Computed values

With r2SCAN molecular dynamics, we obtain for the aluminum recoil atom in AlSb (F-43m) (4-fold coordinated by Sb, 144 atoms in the cell, 0 K, knock-on direction ≈3° from [-1-1-1] and 68° from an outward bond vector, Sb atom 4.6 Å ahead and 2.3 Å off that line, one run with recoil energy 24.8 eV) a ΔE_pot at 3.39 fs (relative to the pristine crystal) of 0.54 eV, a ΔE_pot at 5.1 fs (relative to the pristine crystal) of 0.98 eV, a ΔE_pot at 7.7 fs (relative to the pristine crystal) of 1.58 eV, a ΔE_pot at 11.21 fs (relative to the pristine crystal) of 2.18 eV, a ΔE_pot at 16.56 fs (relative to the pristine crystal) of 3.05 eV and a ΔE_pot at 23.91 fs (relative to the pristine crystal) of 4.79 eV. With r2SCAN molecular dynamics, we obtain for the oxygen recoil atom in Si2N2O (sinoite-type, c < b < a setting, 2-coordinated by Si, 200-atom cell, T = 0 K, PKA direction ~3° from [010], 74° from the closest bond direction, passing 1.6 Å from the Si atom 0.4 Å ahead, one run, E_PKA = 18.8 eV) a ΔE_pot at 28.3 fs (relative to the pristine crystal) of 12.60 eV, a ΔE_pot at 41.78 fs (relative to the pristine crystal) of 14.26 eV, a ΔE_pot at 63.41 fs (relative to the pristine crystal) of 12.30 eV, a ΔE_pot at 94.25 fs (relative to the pristine crystal) of 14.03 eV, a ΔE_pot at 141.12 fs (relative to the pristine crystal) of 12.31 eV and a ΔE_pot at 209.39 fs (relative to the pristine crystal) of 12.70 eV. Calculations on the indium recoil atom in InP (F-43m) (144-atom simulation box at 0 K, one trajectory at recoil energy 17.2 eV, 4 bonded P neighbours, knock-on along [-1 -0.72 0.65] at 11° to the direction towards one of them, P atom 2.5 Å forward along the recoil axis and 0.5 Å off it) with RPBE on r2SCAN geometries (remark: not checked against measurements) yield a trajectory maximum of E_pot − E_pot(perfect crystal) of 12.71 eV. With r2SCAN molecular dynamics, we obtain for the boron recoil atom in BN (hexagonal BN structure, bonded to 3 N, 192-atom cell at 0 K, at r2SCAN+rVV10's lattice, kicked about 3° off [0001], 88° from pointing at a bonded neighbour, on a line that passes 0.2 Å from the N atom 3.2 Å ahead, one trajectory after a recoil of 39.1 eV) a ΔE_pot at 22.97 fs (relative to the pristine crystal) of 25.10 eV, a ΔE_pot at 34.95 fs (relative to the pristine crystal) of 23.31 eV, a ΔE_pot at 50.59 fs (relative to the pristine crystal) of 25.15 eV, a ΔE_pot at 76.27 fs (relative to the pristine crystal) of 22.16 eV, a ΔE_pot at 114.59 fs (relative to the pristine crystal) of 22.83 eV and a ΔE_pot at 171.14 fs (relative to the pristine crystal) of 20.03 eV. With HSE06 on r2SCAN geometries, we obtain for the gallium recoil atom in GaSb (F-43m) (144-atom simulation box at 0 K, individual trajectory at recoil energy 6.91 eV, 4 bonded Sb neighbours, impulse along [0.34 0.92 -1] at 49° to the direction towards one of them, Ga atom 4.2 Å forward along the recoil axis and 1.1 Å off it) (remark: not checked against measurements) a trajectory maximum of E_pot − E_pot(perfect crystal) of 6.74 eV. With HSE06 on r2SCAN geometries, we obtain for the oxygen recoil atom in InGaZnO4 (layered, Ga/Zn-ordered structure, axes b < a < c, bonded to 3 In and 1 Zn, 182-atom cell at 0 K, kicked about 3° off [010], 43° from pointing at a bonded neighbour, on a line that passes 0.2 Å from the O atom 3.3 Å ahead, one trajectory after a recoil of 14.3 eV) (remark: not checked against measurements; may be off, as a trajectory didn't conserve energy well; may depend on the k-points and the cell's size) a trajectory maximum of E_pot − E_pot(perfect crystal) of 11.71 eV. With PBEsol on r2SCAN geometries, we obtain for the tellurium recoil atom in Sb2Te3 (tetradymite-type host, struck atom bonded to 3 Sb, 140-atom supercell, 0 K, lattice from r2SCAN+rVV10, kick about 3° from [0001], 53° from a neighbour bond, straight-line path 2.3 Å from the Te atom 3.8 Å ahead, one MD trajectory after a 11.9 eV recoil) (remark: not checked against measurements) a trajectory maximum of E_pot − E_pot(perfect crystal) of 7.68 eV. With PBEsol on r2SCAN geometries, we obtain for the gallium recoil atom in GaP (F-43m) (4-fold coordinated by P, 144 atoms in the cell, 0 K, knock-on direction ≈3° from [-1-1-1] and 68° from an outward bond vector, P atom 4.0 Å ahead and 2.1 Å off that line, one run with recoil energy 9.95 eV) (remark: not checked against measurements) a trajectory maximum of E_pot − E_pot(perfect crystal) of 7.92 eV.